Ca substituting for Na in NaLaOsH6 [F-43m] (1 in 8) was studied in r²SCAN+D3(BJ) (remark: doubtful), where its net spin moment of the cell equals 0.000 μB and its largest spin moment on one atom equals 0.000 μB.
Within r2SCAN, Al_Ni (site 3 of 5) in Ni₇Cu₅ [Pmm2, no. 25] (site fraction 1/21) (remark: doubtful: two programs disagree under PBEsol) is found to have a net spin moment of the cell of 10.31 μB.
Within BLYP, N substituting for O (next to 1 Hf and 2 Sn) in Hf2SnGeO8 [Pmmm] (1 in 24) is found to have a net spin moment of the cell of 1 μB and a largest spin moment on one atom of 0.559 μB.
A neutral Ba vacancy in BaMnCO3F2 [P63/m] (48-atom cell) was studied in r2SCAN, where its net spin moment of the cell equals 28 μB.
Within SOGGA, neutral v_O (2-fold site) in Mg₂V₂O₇ [C2/m, no. 12] (supercell size: 33 atoms) is found to have a net spin moment of the cell of 1.999 μB and a largest spin moment on one atom of 0.749 μB.
Neutral V_F in RhF₃ [Fd3̄m, no. 227] (supercell size: 32 atoms) was studied in r²SCAN+D3(BJ), where its net spin moment of the cell equals 1 μB and its largest spin moment on one atom equals 0.325 μB.
Pb_Ag (8-fold site) in Rb₂Ag₄S₃ [C2/m, no. 12] (x_Pb = 12.5%) was studied in HSE06 (remark: doubtful), where its net spin moment of the cell equals 0.333 μB and its largest spin moment on one atom equals 0.042 μB.
Ge substituting for As in K2Ca2PAs [P4mm] (1 in 4) was studied in PBEsol, where its net spin moment of the cell equals 1 μB and its largest spin moment on one atom equals 0.400 μB.
Within r2SCAN, N_O (site 4 of 4) in NaFeSO₄F [P1̄, no. 2] (site fraction 1/16) (remark: doubtful: the moment doesn't fit the electron count, so bands are partly filled on this k-mesh) is found to have a net spin moment of the cell of 0.506 μB and a largest spin moment on one atom of 3.767 μB.
Within BEEF-vdW, Ag_Al in delafossite CuAlO₂ [R3̄m, no. 166] (site fraction 1/16) is found to have a net spin moment of the cell of 1.998 μB and a largest spin moment on one atom of 0.602 μB.
Neutral Agᵢ in wurtz-kesterite Ag₂FeSiS₄ (supercell size: 32 atoms) was studied in HSE06, where its net spin moment of the cell equals 15 μB and its largest spin moment on one atom equals 3.393 μB.
Hg_Ag in AgCNS [Pnnm, no. 58] (site fraction 1/8) was studied in BLYP (remark: doubtful: the moment doesn't fit the electron count, so bands are partly filled on this k-mesh), where its net spin moment of the cell equals 0.779 μB and its largest spin moment on one atom equals 0.239 μB.
Within WC, As_O (2-fold site) in monoclinic ZnWO₄ (site fraction 1/16) is found to have a net spin moment of the cell of 1 μB and a largest spin moment on one atom of 0.575 μB.
Neutral V_Ca in CaB₂S₄ [Cc, no. 9] (supercell size: 42 atoms) was studied in LDA, where its net spin moment of the cell equals 0.000 μB and its largest spin moment on one atom equals 0.000 μB.
Within PBEsol, a neutral Ga vacancy (site 1 of 2) in In4Ga3AlP8 [Cm] (32-atom cell) (remark: doubtful: the moment doesn't fit the electron count, so bands are partly filled on this k-mesh) is found to have a net spin moment of the cell of 0.865 μB and a largest spin moment on one atom of 0.224 μB.
Neutral Mn_Cl in MnN₄H₈Cl₂ [C2/m, no. 12] (supercell size: 30 atoms) was studied in r2SCAN, where its net spin moment of the cell equals 14 μB and its largest spin moment on one atom equals 4.419 μB.
Cl_F in NaLi₂MoF₆ [R3̄, no. 148] (site fraction 1/24) was studied in r2SCAN, where its net spin moment of the cell equals 12 μB and its largest spin moment on one atom equals 1.982 μB.
Within r2SCAN, H_O (next to 1 Hf and 2 Zr) in HfZr₂TiO₈ [C2/m, no. 12] (site fraction 1/24) is found to have a net spin moment of the cell of 1 μB and a largest spin moment on one atom of 0.697 μB.
Pd_Ca in cubic CaSiO₃ perovskite [Pm3̄m, no. 221] (x_Pd = 12.5%) was studied in r2SCAN, where its net spin moment of the cell equals 2 μB and its largest spin moment on one atom equals 1.340 μB.
Sn_As in As₂S₅ [C2/c, no. 15] (site fraction 1/8) was studied in LDA, where its net spin moment of the cell equals 0.998 μB and its largest spin moment on one atom equals 0.206 μB.
N_O (site 2 of 3) in Cs₂LiMnO₄ [Cmc2₁, no. 36] (site fraction 1/16) was studied in r2SCAN, where its net spin moment of the cell equals 7 μB and its largest spin moment on one atom equals 1.546 μB.
Within r2SCAN, Au_Ge in β-Ge₃N₄ (site fraction 1/18) is found to have a net spin moment of the cell of 1 μB and a largest spin moment on one atom of 0.299 μB.
Cl_N in rock-salt AlN (x_Cl = 12.5%) was studied in PBEsol+D3(BJ) (remark: doubtful), where its net spin moment of the cell equals 0.335 μB and its largest spin moment on one atom equals 0.019 μB.
Neutral V_La in LaInO₃ [P2₁/m, no. 11] (supercell size: 30 atoms) was studied in PBEsol, where its net spin moment of the cell equals 3 μB and its largest spin moment on one atom equals 0.480 μB.